Computed values

Task: estimate the DFT (PBEsol) result for Zr2Zn [I4/mmm] (remark: without LO-TO splitting).
Answer: ω_max(Γ) 197 cm^-1

Q: What does r2SCAN+rVV10 give for Cs4AuCuAs2 [C2/m] (+1.5% uniaxial strain along [100], other dimensions held)?
A: The calculated smallest direct gap is 1.170 eV.

Q: What does rVV10 give for CdAt2 [R-3m] (at 1 GPa)?
A: The volume is 38.0 Å³/atom.

Task: estimate the PET-OMAD-S (machine-learned potential) result for InAl3P3Sb [R3m] (remark: without LO-TO splitting).
Answer: ω_max(Γ) 428 cm^-1

Task: estimate the DFT (PBEsol) result for Ba2SH2 [P-3m1].
Answer: Debye temperature from elastic wave velocities 251.2 K

Task: estimate the DFT (PBEsol) result for Ti4TaV3Mn2 [Amm2].
Answer: volume 14.1 Å³/atom

Task: estimate the optB88-vdW result for ScTi2InC [P4/mmm].
Answer: density of states N(E) averaged over approximately EF ± 0.2 eV 0.711 states/eV per atom

Q: What does PBEsol+DMFT give for cubic perovskite BaMoO3 [Pm-3m]?
A: The maximum PM-phase persistent d-shell moment is 0.573 μ_B, the maximum instantaneous local moment of a d shell is 1.802 μ_B and the QP mass enhancement is 1.592.

Q: What does PET-OMat-S (machine-learned potential) give for IrRhCdIn [F-43m] (remark: without LO-TO splitting)?
A: The ω_max(Γ) is 174 cm^-1.

Task: estimate the rVV10 result for Ti2PdTe3Se3 [R3] (at the lattice parameters of PdPt2Te3Se3).
Answer: density of states N(E) averaged over approximately EF ± 0.2 eV 0.670 states/eV per atom

Q: What does r2SCAN meta-GGA give for A15 Nb3Ir ((001) biaxial strain, ε = +0.5%)?
A: The crystal density is 11.37 g/cm³, the average nearest-neighbour interatomic distance is 2.655 Å, the d_min(Nb–first shell) is 2.568 Å, the longest Nb bond length in the first coordination shell is 3.166 Å and the (001) out-of-plane strain is -0.273 %.
In experiments on unstrained Nb3Ir (Pm-3n), the density is 11.52 g/cm³.

Task: estimate the HSE06 hybrid DFT result for CoPtBr6 [R-3].
Answer: magnetization M 0.38 μB/atom

Q: What does r2SCAN meta-GGA give for YCuOSe [P4/nmm] (at 2.5 GPa) (remark: without LO-TO splitting)?
A: The ω_max(Γ) is 541 cm^-1.

Q: What does DFT (PBEsol) give for Nb6C3N2 [C2/m]?
A: The density of states N(E) averaged over approximately EF ± 0.4 eV is 0.394 states/eV per atom, the arithmetic mean of the Voigt and Reuss shear moduli is 158.7 GPa, the VRH Young's modulus is 398.2 GPa, the Poisson's ratio from the Hill-averaged bulk and shear moduli is 0.255, the longitudinal wave speed cL in a polycrystal is 7.759 km/s and the transverse acoustic velocity vT in polycrystalline form is 4.450 km/s.

Task: estimate the LAK result for Sn5GeSi4 [Imm2].
Answer: electron effective mass m* 0.16 m₀

Q: What does r2SCAN meta-GGA give for beta-Ga2O3 [C2/m] (-2.4% biaxial strain in the (100) plane)?
A: The longest O bond length in the first coordination shell is 2.046 Å and the (100) out-of-plane strain is 2.921 %.